DFT results

With DFT-HSE06, we obtain for wurtzite AlN with Be on 16.7% of the cation sites and Hf on 16.7% of the cation sites (stress-free, one quasi-random Al32Be8Hf8N48 cell, single domain) (remark: not checked against measurements) an elastic constant C11 of 309 GPa, an elastic constant C12 of 137 GPa, an elastic constant C13 of 130 GPa, an elastic constant C33 of 266 GPa and an elastic constant C44 of 111 GPa.
Calculations on Ca-doped polar orthorhombic HfO2 (Pca2₁) with Ca on 6.25% of cation sites and charge-compensating vacancies on 3.12% of O sites (stress-free, one quasi-random Hf30Ca2O62 cell, single domain, axis 1 the long one and 3 along the polarization as counted from fluorite) with DFT-HSE06 (remark: not checked against measurements) yield an elastic constant C11 of 345 GPa, an elastic constant C22 of 384 GPa, an elastic constant C33 of 390 GPa, an elastic constant C23 of 127 GPa, an elastic constant C13 of 105 GPa and an elastic constant C12 of 135 GPa.
With DFT-r2SCAN, we obtain for Mg-doped polar orthorhombic Hf0.5Zr0.5O2 (Pca2₁) with Mg on 6.25% of cation sites and charge-compensating vacancies on 3.12% of O sites (stress-free, one quasi-random Hf15Zr15Mg2O62 cell, single domain, axis 1 the long one and 3 along the polarization as counted from fluorite) (remark: not checked against measurements) an elastic constant C11 of 341 GPa, an elastic constant C22 of 381 GPa, an elastic constant C33 of 393 GPa, an elastic constant C23 of 129 GPa, an elastic constant C13 of 102 GPa and an elastic constant C12 of 133 GPa.
Calculations on wurtzite AlN with Y on 25% of the cation sites (stress-free, one quasi-random Al36Y12N48 cell, single domain) with DFT-PBEsol (remark: not checked against measurements) yield an elastic constant C11 of 271 GPa, an elastic constant C12 of 132 GPa, an elastic constant C13 of 117 GPa, an elastic constant C33 of 240 GPa and an elastic constant C44 of 81 GPa.
Calculations on indium-doped wurtzite AlN (16.7% of cation sites) ((0001) film at -2% biaxial strain, one quasi-random Al40In8N48 cell, single domain) with DFT-r2SCAN (remark: not checked against measurements) yield an elastic constant C11 of 397 GPa, an elastic constant C12 of 160 GPa, an elastic constant C13 of 109 GPa, an elastic constant C33 of 409 GPa and an elastic constant C44 of 98 GPa.
Calculations on cation–anion codoped Pca2₁ Hf0.5Zr0.5O2 (V on 12.5% of cation sites, N on 6.25% of anion sites) (stress-free, one quasi-random Hf14Zr14V4O60N4 cell, single domain, axis 1 the long one and 3 along the polarization as counted from fluorite) with DFT-HSE06 (remark: not checked against measurements; the polar phase is strongly distorted) yield an elastic constant C11 of 206 GPa, an elastic constant C22 of 375 GPa, an elastic constant C33 of 344 GPa, an elastic constant C23 of 129 GPa, an elastic constant C13 of 42 GPa and an elastic constant C12 of 104 GPa.
With DFT-r2SCAN, we obtain for yttrium-doped wurtzite GaN (8.33% of cation sites) ((0001) film at -1% biaxial strain, one quasi-random Ga44Y4N48 cell, single domain) (remark: not checked against measurements) an elastic constant C11 of 332 GPa, an elastic constant C12 of 144 GPa, an elastic constant C13 of 111 GPa, an elastic constant C33 of 347 GPa and an elastic constant C44 of 84 GPa.
With DFT-r2SCAN, we obtain for polar o-Hf0.5Zr0.5O2 with 6.25% of the cations replaced by Sn (stress-free, one quasi-random Hf15Zr15Sn2O64 cell, single domain, axis 1 the long one and 3 along the polarization as counted from fluorite) (remark: not checked against measurements) an elastic constant C11 of 313 GPa, an elastic constant C22 of 391 GPa, an elastic constant C33 of 381 GPa, an elastic constant C23 of 120 GPa, an elastic constant C13 of 78 GPa and an elastic constant C12 of 118 GPa.
With DFT-PBEsol, we obtain for Ca-Si co-doped wurtzite Al0.67Sc0.33N with 8.33% Ca and 8.33% Si on the cation sites (stress-free, one quasi-random Al24Sc16Si4Ca4N48 cell, single domain) (remark: not checked against measurements) an elastic constant C11 of 261 GPa, an elastic constant C12 of 141 GPa, an elastic constant C13 of 124 GPa, an elastic constant C33 of 161 GPa and an elastic constant C44 of 87 GPa.
With DFT-r2SCAN, we obtain for wurtzite AlN with Zn on 8.33% of the cation sites and O on 8.33% of the anion sites (stress-free, one quasi-random Al44Zn4N44O4 cell, single domain) (remark: not checked against measurements) an elastic constant C11 of 381 GPa, an elastic constant C12 of 133 GPa, an elastic constant C13 of 105 GPa, an elastic constant C33 of 370 GPa and an elastic constant C44 of 113 GPa.
With r2SCAN+rVV10, we obtain for lanthanum-doped wurtzite AlN (8.33% of cation sites) ((0001) film at -3% biaxial strain, one quasi-random Al44La4N48 cell, single domain) (remark: not checked against measurements) an elastic constant C11 of 378 GPa, an elastic constant C12 of 176 GPa, an elastic constant C13 of 118 GPa, an elastic constant C33 of 399 GPa and an elastic constant C44 of 86 GPa.
Calculations on In,Nb-codoped polar orthorhombic HfO2 (Pca2₁) with 12.5% In and 12.5% Nb on the cation sites (stress-free, one quasi-random Hf24In4Nb4O64 cell, single domain, axis 1 the long one and 3 along the polarization as counted from fluorite) with DFT-HSE06 (remark: not checked against measurements) yield an elastic constant C11 of 265 GPa, an elastic constant C22 of 388 GPa, an elastic constant C33 of 382 GPa, an elastic constant C23 of 122 GPa, an elastic constant C13 of 65 GPa and an elastic constant C12 of 102 GPa.
Calculations on polar orthorhombic (Pca21) Hf0.5Zr0.5O2 ((001) film at +1% biaxial strain, one quasi-random Hf16Zr16O64 cell, single domain, axis 1 the long one and 3 along the polarization as counted from fluorite) with DFT (LDA) (remark: not checked against measurements) yield an elastic constant C11 of 379 GPa, an elastic constant C22 of 398 GPa, an elastic constant C33 of 369 GPa, an elastic constant C23 of 127 GPa, an elastic constant C13 of 117 GPa and an elastic constant C12 of 143 GPa.
Calculations on polar o-HfO2 with 6.25% of the cations replaced by Ti ((111) film at +2% biaxial strain, one quasi-random Hf30Ti2O64 cell, single domain, axis 1 the long one and 3 along the polarization as counted from fluorite) with r2SCAN+rVV10 (remark: not checked against measurements) yield an elastic constant C11 of 251 GPa, an elastic constant C22 of 377 GPa, an elastic constant C33 of 380 GPa, an elastic constant C23 of 107 GPa, an elastic constant C13 of 53 GPa and an elastic constant C12 of 80 GPa.
Calculations on the noncentrosymmetric orthorhombic Pca2₁ polymorph of HfO2 ((011) film at +2% biaxial strain, single domain, axis 1 the long one and 3 along the polarization as counted from fluorite) with DFT (LDA) (remark: not checked against measurements) yield an elastic constant C11 of 351 GPa, an elastic constant C22 of 387 GPa, an elastic constant C33 of 383 GPa, an elastic constant C23 of 122 GPa, an elastic constant C13 of 100 GPa and an elastic constant C12 of 132 GPa.
With r2SCAN+rVV10, we obtain for wurtzite AlN with Ca on 4.17% of the cation sites and Si on 4.17% of the cation sites (stress-free, one quasi-random Al44Ca2Si2N48 cell, single domain) (remark: not checked against measurements) an elastic constant C11 of 383 GPa, an elastic constant C12 of 138 GPa, an elastic constant C13 of 110 GPa, an elastic constant C33 of 363 GPa and an elastic constant C44 of 114 GPa.
Calculations on polar orthorhombic (Pca21) HfO2 with Y on 6.25% of the cation sites and compensating vacancies on 1.56% of the O sites ((111) film at +3% biaxial strain, one quasi-random Hf30Y2O63 cell, single domain, axis 1 the long one and 3 along the polarization as counted from fluorite) with DFT-r2SCAN (remark: not checked against measurements) yield an elastic constant C11 of 97 GPa, an elastic constant C22 of 323 GPa, an elastic constant C33 of 328 GPa, an elastic constant C23 of 69 GPa, an elastic constant C13 of -15 GPa and an elastic constant C12 of 7 GPa.
With r2SCAN+rVV10, we obtain for Al-doped polar orthorhombic HfO2 (Pca2₁) with Al on 18.8% of cation sites and charge-compensating vacancies on 4.69% of O sites (stress-free, one quasi-random Hf26Al6O61 cell, single domain, axis 1 the long one and 3 along the polarization as counted from fluorite) (remark: not checked against measurements; the polar phase is strongly distorted) an elastic constant C11 of 264 GPa, an elastic constant C22 of 370 GPa, an elastic constant C33 of 343 GPa, an elastic constant C23 of 127 GPa, an elastic constant C13 of 64 GPa and an elastic constant C12 of 109 GPa.
Calculations on Sr-Sn co-doped wurtzite GaN with 12.5% Sr and 12.5% Sn on the cation sites (stress-free, one quasi-random Ga36Sr6Sn6N48 cell, single domain) with r2SCAN+rVV10 (remark: not checked against measurements; the gap is narrow, which makes responses unsure) yield an elastic constant C11 of 261 GPa, an elastic constant C12 of 118 GPa, an elastic constant C13 of 96 GPa, an elastic constant C33 of 278 GPa and an elastic constant C44 of 68 GPa.
Calculations on wurtzite GaN with Be on 16.7% of the cation sites and Ti on 16.7% of the cation sites (stress-free, one quasi-random Ga32Be8Ti8N48 cell, single domain) with DFT-PBEsol (remark: not checked against measurements) yield an elastic constant C11 of 312 GPa, an elastic constant C12 of 130 GPa, an elastic constant C13 of 109 GPa, an elastic constant C33 of 299 GPa and an elastic constant C44 of 84 GPa.
Calculations on wurtzite Al0.67Sc0.33N doped with Hf (6.25% of cation sites), charge-compensated by cation vacancies (2.08% of cation sites) (stress-free, one quasi-random Al28Sc16Hf3N48 cell, single domain) with DFT-r2SCAN (remark: not checked against measurements) yield an elastic constant C11 of 287 GPa, an elastic constant C12 of 147 GPa, an elastic constant C13 of 128 GPa, an elastic constant C33 of 193 GPa and an elastic constant C44 of 102 GPa.
Calculations on polar orthorhombic (Pca21) Hf0.5Zr0.5O2 with Si on 6.25% of the cation sites ((111) film at -2% biaxial strain, one quasi-random Hf15Zr15Si2O64 cell, single domain, axis 1 the long one and 3 along the polarization as counted from fluorite) with r2SCAN+rVV10 (remark: not checked against measurements) yield an elastic constant C11 of 339 GPa, an elastic constant C22 of 401 GPa, an elastic constant C33 of 392 GPa, an elastic constant C23 of 146 GPa, an elastic constant C13 of 113 GPa and an elastic constant C12 of 148 GPa.
Calculations on Ni-doped polar orthorhombic HfO2 (Pca2₁) with Ni on 9.38% of cation sites and charge-compensating vacancies on 4.69% of O sites (stress-free, one quasi-random Hf29Ni3O61 cell, single domain, axis 1 the long one and 3 along the polarization as counted from fluorite) with r2SCAN+rVV10 (remark: not checked against measurements) yield an elastic constant C11 of 355 GPa, an elastic constant C22 of 368 GPa, an elastic constant C33 of 369 GPa, an elastic constant C23 of 126 GPa, an elastic constant C13 of 116 GPa and an elastic constant C12 of 144 GPa.
Calculations on wurtzite GaN with Zn on 8.33% of the cation sites and Si on 8.33% of the cation sites (stress-free, one quasi-random Ga40Zn4Si4N48 cell, single domain) with DFT-r2SCAN (remark: not checked against measurements) yield an elastic constant C11 of 357 GPa, an elastic constant C12 of 132 GPa, an elastic constant C13 of 96 GPa, an elastic constant C33 of 390 GPa and an elastic constant C44 of 96 GPa.
Calculations on polar orthorhombic (Pca21) HfO2 with Al on 6.25% of the cation sites and compensating vacancies on 1.56% of the O sites ((111) film at -2% biaxial strain, one quasi-random Hf30Al2O63 cell, single domain, axis 1 the long one and 3 along the polarization as counted from fluorite) with r2SCAN+rVV10 (remark: not checked against measurements; the polar phase is strongly distorted) yield an elastic constant C11 of 357 GPa, an elastic constant C22 of 426 GPa, an elastic constant C33 of 434 GPa, an elastic constant C23 of 146 GPa, an elastic constant C13 of 128 GPa and an elastic constant C12 of 148 GPa.
With DFT (LDA), we obtain for polar o-HfO2 with 6.25% of the cations replaced by Ce (stress-free, one quasi-random Hf30Ce2O64 cell, single domain, axis 1 the long one and 3 along the polarization as counted from fluorite) (remark: not checked against measurements) an elastic constant C11 of 414 GPa, an elastic constant C22 of 409 GPa, an elastic constant C33 of 393 GPa, an elastic constant C23 of 143 GPa, an elastic constant C13 of 136 GPa and an elastic constant C12 of 171 GPa.
With r2SCAN+rVV10, we obtain for polar orthorhombic (Pca21) Hf0.5Zr0.5O2 with Ge on 9.38% of the cation sites (stress-free, one quasi-random Zr15Hf14Ge3O64 cell, single domain, axis 1 the long one and 3 along the polarization as counted from fluorite) (remark: not checked against measurements) an elastic constant C11 of 291 GPa, an elastic constant C22 of 387 GPa, an elastic constant C33 of 392 GPa, an elastic constant C23 of 139 GPa, an elastic constant C13 of 91 GPa and an elastic constant C12 of 119 GPa.
With DFT-PBEsol, we obtain for polar orthorhombic (Pca21) ZrO2 with Mg on 3.12% of the cation sites and compensating vacancies on 1.56% of the O sites ((001) film at -2% biaxial strain, one quasi-random Zr31MgO63 cell, single domain, axis 1 the long one and 3 along the polarization as counted from fluorite) (remark: not checked against measurements) an elastic constant C11 of 409 GPa, an elastic constant C22 of 371 GPa, an elastic constant C33 of 393 GPa, an elastic constant C23 of 145 GPa, an elastic constant C13 of 134 GPa and an elastic constant C12 of 189 GPa.
Calculations on cation–anion codoped Pca2₁ ZrO2 (Gd on 3.12% of cation sites, F on 1.56% of anion sites) (stress-free, one quasi-random Zr31GdO63F cell, single domain, axis 1 the long one and 3 along the polarization as counted from fluorite) with DFT-PBEsol (remark: not checked against measurements) yield an elastic constant C11 of 358 GPa, an elastic constant C22 of 370 GPa, an elastic constant C33 of 358 GPa, an elastic constant C23 of 125 GPa, an elastic constant C13 of 111 GPa and an elastic constant C12 of 144 GPa.
Calculations on wurtzite Al0.75Sc0.25N with Hf on 6.25% of the cation sites and compensating vacancies on 2.08% of the cation sites ((0001) film at -3% biaxial strain, one quasi-random Al32Sc12Hf3N48 cell, single domain) with DFT (LDA) (remark: not checked against measurements) yield an elastic constant C11 of 321 GPa, an elastic constant C12 of 180 GPa, an elastic constant C13 of 140 GPa, an elastic constant C33 of 250 GPa and an elastic constant C44 of 81 GPa.
With DFT-HSE06, we obtain for polar o-phase Hf0.5Zr0.5O2 (Pca2_1) doped with Sc on 6.25% of cation sites, with 1.56% of the O sites vacant for charge compensation and a further 3.12% vacant uncompensated (stress-free, one quasi-random Hf15Zr15Sc2O61 cell, single domain, axis 1 the long one and 3 along the polarization as counted from fluorite) (remark: not checked against measurements) an elastic constant C11 of 342 GPa, an elastic constant C22 of 386 GPa, an elastic constant C33 of 383 GPa, an elastic constant C23 of 127 GPa, an elastic constant C13 of 102 GPa and an elastic constant C12 of 134 GPa.
With DFT-r2SCAN, we obtain for cation–anion codoped Pca2₁ ZrO2 (Sc on 3.12% of cation sites, F on 1.56% of anion sites) (stress-free, one quasi-random Zr31ScO63F cell, single domain, axis 1 the long one and 3 along the polarization as counted from fluorite) (remark: not checked against measurements) an elastic constant C11 of 353 GPa, an elastic constant C22 of 384 GPa, an elastic constant C33 of 379 GPa, an elastic constant C23 of 126 GPa, an elastic constant C13 of 102 GPa and an elastic constant C12 of 135 GPa.